Calculated properties

compound; space group; method; result
Mg2MnI4Br2; C2/m; r²SCAN+rVV10; "volumetric mass density 4.458 g/cc; mean NN distance 2.772 Å; cell length a 7.005 Å; cell parameter along the b axis 12.11 Å; c lattice constant 6.774 Å; angle β between the conventional lattice vectors a and c 91.58 °"
CsFeGaF6; No. 149; r2SCAN; net magnetic moment μ 0.4 Bohr magnetons per atom